Calculated properties

We ran RPBE//rev-vdW-DF2 on Mo(HCl)(NH)Cl4 adsorbed on the Mo/N-terminated (001) surface of β-Mo2N (remark: the same calculation in rev-vdW-DF2 missed its lab check) and found that its ΔE_form (ref. Mo(s), HCl(g), NH3(g), H2(g)) is -3.05 eV.

When Mo(PF3)3* on Mo(110) is calculated with RPBE//rev-vdW-DF2 (remark: the same calculation in rev-vdW-DF2 missed its lab check), the ΔE_form (ref. Mo(s), HF(g), PH3(g), H2(g)) is -4.38 eV.

When an O vacancy in amorphous In2O3 (mean over 13 sites with 3 In around the O site, Fermi level at the conduction band minimum, against ½O2) is calculated with HSE (remark: a learned potential made the glass; not checked against measurements), the formation energy of the defect in the +2 charge state is 1.81 eV.

When near-interface oxygen vacancy in a-ZrO2/a-Al2O3 (4.1 Å inside amorphous ZrO2 from interface 2, site with 3 bonds to Zr, E_F set at E_V of amorphous ZrO2, exchange with O2 molecules) is calculated with r²SCAN (remark: one site in one model; not converged with the cell's size; not checked against measurements), the formation energy, charge state +1 is 2.16 eV and the formation energy, charge state 0 is 5.70 eV.

When atomic O adsorbed on Al/Rh-terminated RhAl(110) is calculated with rev-vdW-DF2 (remark: this method missed its lab check), the formation energy ΔE_f with respect to gaseous H2O and H2 is -0.56 eV.

When AlHF* on Ru(0001) is calculated with RPBE//rev-vdW-DF2 (remark: the same calculation in rev-vdW-DF2 missed its lab check), the formation energy relative to Al(s) and HF(g) is -2.90 eV.

We ran HSE06 (relaxed in HSE06) on F_i in a-In-Ga-Zn-O (In:Ga:Zn = 1:3:2) (fluoride site at q = -1, bond lengths F–Zn 2.07 and 2.24 Å, F–Ga 2.09 Å, E_F at the CBM, referenced to ½F2) (remark: a learned potential made the glass; not checked against measurements; one site in one model) and found that its formation energy of the defect in the -1 charge state is -3.56 eV.

When one N atom replacing one O atom in amorphous In-Ga oxide (In:Ga atomic ratio 3:1) (parent site O, CN = 4: Ga 1.93 Å, In 2.14 Å, In 2.16 Å, In 2.27 Å, Fermi level: CBM, references: ½N2, ½O2) is calculated with HSE (remark: a learned potential made the glass; not checked against measurements, and a related check on crystals missed; a single hole may be bound too weakly; one site in one model), the formation energy of the defect in the 0 charge state is 4.74 eV.

When the O adatom on acetylacetonate-covered Ir(111) (3.1 ligands nm⁻²) (1.61 nm² cell, acac: acetylacetonate) is calculated with RPBE//rev-vdW-DF2 (remark: the same calculation in rev-vdW-DF2 missed its lab check on clean surfaces; the layer rearranges into a lower form than its reference; the search may have missed a lower arrangement of the layer), the formation energy ΔE_f with respect to gaseous H2O and H2 is 1.13 eV.

When interstitial O in amorphous InGaZnO4 (at a site where it rests at charge 0 as a peroxide ion, with O bonded to Zn at 1.97 Å, Zn at 2.02 Å, In at 2.52 Å, and O bonded to Ga at 1.92 Å, In at 2.23 Å, Fermi level at the conduction band minimum, against ½O2) is calculated with HSE06 (relaxed in HSE06) (remark: a learned potential made the glass; not checked against measurements, and a related check on crystals missed; one site in one model), the formation energy of the defect in the 0 charge state is 0.91 eV and the formation energy of the defect in the -2 charge state is -0.74 eV.

We ran rev-vdW-DF2 on cyclic CCHCH(O)CHCHCH adsorbed on the Rh(211) surface (remark: this method missed its lab check) and found that its formation energy relative to H2O(g), CH4(g) and H2(g) is 5.93 eV.

We ran r²SCAN+rVV10//rev-vdW-DF2 on CH2NC(CH3)NCH/CoAl(110) with mixed Al/Co termination (remark: the same calculation in rev-vdW-DF2 missed its lab check; the slab's lower magnetic state isn't used) and found that its formation energy relative to CH4(g), NH3(g) and H2(g) is 4.46 eV.

When one added water molecule (whole or as two hydroxyls) in amorphous In-Ga-Zn oxide (In:Ga:Zn = 4:1:1) (at a site beside a void where it rests at charge 0 as two hydroxyls, with O bonded to In at 2.29 Å, In at 2.30 Å, In at 2.36 Å, and O bonded to In at 2.16 Å, In at 2.26 Å, In at 2.29 Å, Fermi level at the conduction band minimum, against water vapour) is calculated with HSE (remark: a learned potential made the glass; not checked against measurements, and a related check on crystals missed; without dispersion; one site in one model; includes a lasting rearrangement of the glass), the formation energy of the defect in the 0 charge state is -1.14 eV.

We ran HISS on one N atom replacing one O atom in amorphous In-Ga oxide (In:Ga atomic ratio 1:2) (average over sites, Fermi energy at the conduction band bottom, with respect to ½N2 and ½O2) (remark: a learned potential made the glass; not checked against measurements, and a related check on crystals missed) and found that its formation energy of the defect in the +1 charge state is 6.29 eV and its formation energy of the defect in the -1 charge state is 3.37 eV.

We ran rev-vdW-DF2 on CH3C(N)N* on Cu(111) (remark: this method missed its lab check) and found that its formation energy relative to CH4(g), NH3(g) and H2(g) is 4.14 eV.

When CH3N(C)CH2CH2NCH3 adsorbed on Al/Ni-terminated NiAl(110) is calculated with r²SCAN+rVV10//rev-vdW-DF2 (remark: the same calculation in rev-vdW-DF2 missed its lab check), the formation energy relative to CH4(g), NH3(g) and H2(g) is 6.14 eV.

We ran rev-vdW-DF2 on Co(NO) adsorbed on Si-terminated CoSi2(111) (remark: this method missed its lab check) and found that its ΔE_form (ref. Co(s), NH3(g), H2O(g), H2(g)) is 1.16 eV.

When O_i in a-In-Ga-Zn-O (In:Ga:Zn = 2:1:2) (peroxide site, bond lengths at q = 0: O–Zn 1.94 and 1.95 Å on one end, O–Ga 1.90 Å and O–Zn 2.10 Å on the other, E_F = E_C, μ_O = ½E(O2)) is calculated with DD-PBE0 (remark: a learned potential made the glass; not checked against measurements, and a related check on crystals missed; a single hole may be bound too weakly; one site in one model), the formation energy of the defect in the -1 charge state is 0.35 eV.

When one Cl atom replacing one O atom in amorphous In-Zn oxide (In:Zn atomic ratio 1:2) (O site with nearest neighbors before doping at 1.92, 1.99, 2.08 Å (Zn) and 2.10 Å (In), E_C − E_F = 0, energies referred to ½Cl2 and ½O2) is calculated with HISS (remark: a learned potential made the glass; not checked against measurements; one site in one model), the formation energy of the defect in the +1 charge state is 1.61 eV.

We ran RPBE//rev-vdW-DF2 on adsorbed CH2N on the Al-terminated γ-TiAl(110) surface (remark: the same calculation in rev-vdW-DF2 missed its lab check) and found that its formation energy relative to CH4(g), NH3(g) and H2(g) is 1.15 eV.

We ran RPBE//rev-vdW-DF2 on H_ad on the Al-terminated RuAl(100) slab already bearing 5.6 CH3 adsorbates per nm² (slab cell with a surface area of 1.07 nm²) (remark: the same calculation in rev-vdW-DF2 missed its lab check on clean surfaces) and found that its reaction energy of formation from gaseous H2 is -0.09 eV and its coverage-induced change in adsorption energy from the clean surface (positive if weaker) is 0.07 eV.

When N on O's site in amorphous In-Ga-Zn oxide (In:Ga:Zn = 5:1:3) (at an O site originally bonded to Zn at 1.99 Å, In at 2.05 Å, In at 2.09 Å, Fermi level at the conduction band minimum, against ½N2 and ½O2) is calculated with r²SCAN (remark: a learned potential made the glass; not checked against measurements, and a related check on crystals missed; one site in one model; in a larger cell the conduction band may take its electrons), the formation energy of the defect in the -1 charge state is 4.78 eV.

When Al(C2H5)2Cp adsorbed on Al/Sc-terminated Al3Sc(111) is calculated with rev-vdW-DF2 (remark: this method missed its lab check), the formation energy (against Al(C2H5)2Cp(g)) is -1.58 eV and the formation energy (reference species: Al(s), CH4(g), H2(g)) is 7.05 eV.

When a-InGaZnO (In:Ga:Zn = 2:1:1) with one O atom replaced by N (O site with Ga–O = 1.87 Å and In–O = 2.05, 2.14 Å before defect formation, E_F = E_CBM, chemical potentials from ½N2 and ½O2) is calculated with DD-PBE0 (remark: a learned potential made the glass; not checked against measurements, and a related check on crystals missed; one site in one model), the formation energy of the defect in the +1 charge state is 6.28 eV and the formation energy of the defect in the -1 charge state is 3.87 eV.

We ran rev-vdW-DF2 on CH3CHCH adsorbed on Si-terminated tetragonal WSi2(112) (remark: this method missed its lab check) and found that its formation energy ΔE_f with respect to gaseous CH4 and H2 is 2.10 eV.

We ran r²SCAN on one Cl atom replacing one O atom in amorphous Ga-Zn oxide (Ga:Zn atomic ratio 1:1) (O position with first-shell Ga at 1.84, 1.86 Å and Zn at 1.94 Å in the undefected host, E_F at the CB minimum, (1/2)Cl2 and (1/2)O2 as energy references) (remark: a learned potential made the glass; not checked against measurements; one site in one model) and found that its formation energy of the defect in the +1 charge state is 2.12 eV.

When near-interface oxygen vacancy in a-Al2O3/a-SiO2 (2.6 Å inside amorphous Al2O3 from interface 1, site with 3 bonds to Al, E_F set at E_V of amorphous Al2O3, exchange with O2 molecules) is calculated with HISS (remark: one site in one model; not checked against measurements), the formation energy, charge state +1 is 1.56 eV, the formation energy, charge state 0 is 6.24 eV and the formation energy, charge state -1 is 13.07 eV.

We ran HSE on one N atom replacing one O atom in amorphous In-Ga oxide (In:Ga atomic ratio 2:1) (O site with original O–In bond lengths of 2.14, 2.16, 2.20 and 2.38 Å, E_F at the CBM, referenced to ½N2 and ½O2) (remark: a learned potential made the glass; not checked against measurements, and a related check on crystals missed; a single hole may be bound too weakly; one site in one model) and found that its formation energy of the defect in the 0 charge state is 4.71 eV.

When F on O's site in amorphous Ga2O3 (at an O site originally bonded to Ga at 1.90 Å, Ga at 1.90 Å, Ga at 1.98 Å, Fermi level at the conduction band minimum, against ½F2 and ½O2) is calculated with HSE (remark: a learned potential made the glass; not checked against measurements; one site in one model), the formation energy of the defect in the +1 charge state is 0.33 eV and the formation energy of the defect in the -1 charge state is 0.26 eV.

We ran HISS on self-trapped holes (a peroxide at charge +2) in amorphous In-Zn oxide (In:Zn = 1:5) (on atoms within a few Å of an O site at the top of the valence band, originally bonded to Zn at 1.97 Å, Zn at 1.98 Å, Zn at 2.09 Å, In at 2.10 Å, Fermi level at the conduction band minimum, against the perfect film) (remark: a learned potential made the glass; not checked against measurements, and a related check on crystals missed; one site in one model) and found that its formation energy of the defect in the +2 charge state is 3.77 eV.

We ran r²SCAN on an interstitial N2 molecule in amorphous In-Zn oxide (In:Zn = 5:1) (at a site beside a void where it rests at charge 0 as an N2 molecule, with N bonded to no metal, and N bonded to In at 2.56 Å, Fermi level at the conduction band minimum, against N2 gas) (remark: a learned potential made the glass; not checked against measurements; without dispersion; one site in one model) and found that its formation energy of the defect in the 0 charge state is 0.93 eV.

We ran r²SCAN on a vacancy of Ir in amorphous Ir45Ta55 (mean over sites) (remark: not checked against measurements; a learned potential made the glass; only 2 sites gave a value; sites were chosen for an easy hop of the host's atom) and found that its defect formation energy with the Ir chemical potential taken from bulk Ir is 2.71 eV.